Simulation summary

r2SCAN+SOC predicts that Zr3Ir2PdAl3 (P-62m) (remark: doubtful: it includes the strain energy of another functional's geometry) has a ΔEf of -0.96 eV per atom.
AM05 gives Cs2Rb4Au6Sb3As (Pm) a ΔEf of -0.42 eV per atom.
DFT-PBEsol gives Lu3NiGa2In2Ge (Amm2) a ΔEf of -0.58 eV per atom.
optPBE-vdW predicts that MgCdHg8S8Se2 (C2) has a ΔEf of -0.34 eV per atom.
DFT-HSE06 gives Ca3Ag2Zn (Cmmm) (remark: doubtful: it includes the strain energy of another functional's geometry) a ΔEf of -0.20 eV per atom.
r2SCAN+D3(BJ) gives a 2D slab of HfTaSnSe6 (Cm) (layer count 1) a ΔEf of -0.85 eV per atom.
PET-OMAD-S (machine-learned potential) gives Nb8Ir (I4/mmm) a ΔEf of -0.16 eV per atom.
BEEF-vdW predicts that Ti4TaCo5 (P4/mmm) (remark: doubtful: it includes the strain energy of another functional's geometry) has a ΔEf of -0.33 eV per atom.
r2SCAN+rVV10 predicts that TaMoW2Se8 (Pmm2) (remark: doubtful: it includes the strain energy of another functional's geometry) has a ΔEf of -0.71 eV per atom.
LAK gives TiRu4Si3 (Pmmm) a ΔEf of -0.72 eV per atom.
RPA@r2SCAN predicts that V5Se4 (I4/m) has a ΔEf of -0.76 eV per atom.
DFT-PBEsol gives Zn5Hg3Se4Te4 (Cm) a ΔEf of -0.35 eV per atom.
r2SCAN+D3(BJ)+SOC gives BaPtAuBiSb (P21/m) (remark: doubtful: it includes the strain energy of another functional's geometry) a ΔEf of -0.72 eV per atom.
SevenNet-l3i5 (machine-learned potential) gives Zr4Si5Ge3 (Cm) a ΔEf of -0.60 eV per atom.
DFT-r2SCAN gives Sc6Pd4CuAg (I4/mmm) a ΔEf of -0.71 eV per atom.
DFT (LDA) predicts that MoW2VSe5Te3 (Pm) (remark: doubtful: it includes the strain energy of another functional's geometry) has a ΔEf of -0.41 eV per atom.